DFT results

* alpha-quartz SiO2(0001) bearing 9.7 geminal silanol groups per square nanometer, surface O atom (bonded to H, and to O of the adsorbate; accepting an H bond from O, donating an H bond to O; 0.1 Å above the adsorbate-free surface's top heavy atom) beside reacted atomic O (turned into HO2 (with OH from the slab, on Si)), coverage = 0.70/nm2: r2SCAN on r2SCAN+rVV10 geometries (remark: other products may be lower) Bader charge on O in the ground state -0.71 e
* bare (-111) surface of monoclinic HfO2, surface O atom (bonded to 3 Hf; 2.5 Å below the surface's top heavy atom; one of 3 alike): r2SCAN on r2SCAN+rVV10 geometries Bader charge on O in the ground state -1.29 e, Bader charge on core-ionised O, counting the hole's positive charge -0.79 e
* monoclinic ZrO2 (space group P21/c), (O_i–H_i) defect complex, q = +1, 3-fold coordinated O site, host O–Zr bond lengths 2.05–2.16 Å: DFT-r2SCAN Bader charge of one O atom 3.9 Å from the defect center (lower value of the 2 types at that distance) -1.36 e, Bader charge on a single O atom at 3.9 Å from the defect centre, the higher of 2 distinct values there -1.28 e, QTAIM charge of a single Zr atom 4.1 Å away from the defect centre 2.66 e, QTAIM charge of a single O atom 4.4 Å away from the defect centre -1.35 e
* Ru(0001) with a quarter monolayer of atomic oxygen adsorbed at hcp hollows in a (2×2) arrangement, surface O atom (bonded to 3 Ru, and to Ti of the adsorbate; 0.1 Å above the adsorbate-free surface's top heavy atom) beside intact adsorbed Ti(NMe2)4, coverage = 0.99/nm2: r2SCAN on r2SCAN+rVV10 geometries Bader charge on O in the ground state -1.04 e, Bader charge on core-ionised O, counting the hole's positive charge -0.73 e
* β-Ga2O3, O_i center, charge 0, on the O site with 3 Ga at 1.84 to 1.94 Å, atom: O with 1 O at 1.45 Å and 2 Ga at 1.86 to 1.92 Å, bonded to the defect's own O: DFT-r2SCAN ground-state Bader charge of O -0.75 e, change in O Bader charge relative to the perfect crystal 0.55 e
* α-Al2O3, Ge_Al center, charge state +1: DFT-r2SCAN average Bader charge of 3 O atoms 1.8 Å from the defect center -1.54 e, average Bader charge of 3 O atoms 2.0 Å from the defect center -1.57 e, QTAIM charge of a single Al atom 2.7 Å away from the defect centre 2.52 e, average Bader charge of 3 Al atoms 2.8 Å from the defect center 2.52 e, average Bader charge of 3 O atoms 3.2 Å from the defect center -1.68 e, average Bader charge of 2 Al atoms 3.3 Å from the defect center 2.52 e
* InGaZnO4 (space group P2/m), F on O's site next to Mg on Zn's site, Ga and Zn ordered in rows, charge +1, on the O site with 1 Zn at 1.98 Å and 3 In at 2.15 to 2.17 Å: DFT-r2SCAN QTAIM charge of a single O atom 2.2 Å away from the defect centre -1.37 e, average Bader charge of 2 O atoms 2.3 Å from the defect center -1.38 e, average Bader charge of 3 In atoms 3.0 Å from the defect center 1.95 e, QTAIM charge of a single O atom 3.1 Å away from the defect centre -1.35 e, average Bader charge of 2 O atoms 3.5 Å from the defect center -1.29 e, QTAIM charge of a single O atom 3.6 Å away from the defect centre -1.27 e
* wurtzite ZnO (space group P63mc), F on O's site next to Mg on Zn's site, charge +1: DFT-r2SCAN average Bader charge of 3 O atoms 2.4 Å from the defect center -1.36 e, average Bader charge of 2 Zn atoms 2.7 Å from the defect center 1.27 e, QTAIM charge of a single Zn atom 2.8 Å away from the defect centre 1.27 e, QTAIM charge of a single O atom 3.0 Å away from the defect centre -1.28 e, QTAIM charge of a single Zn atom 3.4 Å away from the defect centre 1.28 e, average Bader charge of 2 O atoms 3.4 Å from the defect center -1.27 e
* gaseous methanesulfonic acid (MeSO3H), O atom (bonded to H and S), free molecule: r2SCAN on r2SCAN+rVV10 geometries Bader charge on O in the ground state -1.25 e, Bader charge on core-ionised O, counting the hole's positive charge -0.75 e
* beta-Si3N4, (O_i–Mg_Si) defect complex, charge -2, atom: O with 1 N at 1.51 Å and 1 Mg at 2.04 Å, part of the defect: DFT-r2SCAN ground-state Bader charge of O -0.83 e
* ordered Hf0.5Zr0.5O2 (space group Pc), Au_Hf center, polar o-phase, (001) planes stacked Hf/Zr/Hf/Zr, q = +1: DFT-r2SCAN average Bader charge of 4 O atoms 2.0 Å from the defect center -1.08 e, average Bader charge of 2 O atoms 2.1 Å from the defect center -1.12 e, QTAIM charge of a single O atom 2.9 Å away from the defect centre -1.26 e, QTAIM charge of a single Zr atom 3.2 Å away from the defect centre 2.67 e, QTAIM charge of a single O atom 3.3 Å away from the defect centre -1.31 e, QTAIM charge of a single Zr atom 3.4 Å away from the defect centre 2.68 e
* c-In2O3, N_O center, charge -1, atom: O with 4 In at 2.14 to 2.30 Å, 2.9 Å from the defect: DFT-r2SCAN ground-state Bader charge of O -1.29 e, change in O Bader charge relative to the perfect crystal 0.00 e